Computed values

## unsupported 3-cation-layer HfO2 (101) slab cleaved from the tetragonal P42/nmc phase, indexed on a 3.6 × 3.6 × 5.2 Å cell, in-plane lattice relaxed, with areas as cut, bare
LDA on r²SCAN+rVV10 geometries results
remark: not checked against measurements
energy of the crystal that it was cut from relative to the bulk monoclinic (P21/c) phase: 114.6 meV per cation

## isolated slab with 2 metal-atom layers built from bulk ferroelectric Pca21 Hf0.5Zr0.5O2 in the (111) orientation, polar axis c, Hf and Zr in alternate planes, bare
LDA on r²SCAN+rVV10 geometries results
remark: not checked against measurements
energy of the crystal that it was cut from relative to the bulk monoclinic (P21/c) phase: 43.3 meV per cation
vacuum level at the polarization's positive face minus that at its negative face: -0.70 eV

## isolated slab with 2 metal-atom layers built from bulk ferroelectric Pca21 ZrO2 in the (111) orientation, polar axis c, bare
r²SCAN+rVV10 results
remark: not checked against measurements
energy of the crystal that it was cut from relative to the bulk monoclinic (P21/c) phase: 34.8 meV per cation
vacuum level at the polarization's positive face minus that at its negative face: -0.35 eV